Computed values

| Formula | Method | Remark | Reaction energy E_rxn, non-interacting separate adsorbates [eV] |
|---|---|---|---|
| MoO2Br2* + Al* → MoO2Br* + AlBr* step on the (110) surface of Mo | rev-vdW-DF2 | this method puts whole depositions too far uphill | 0.34 |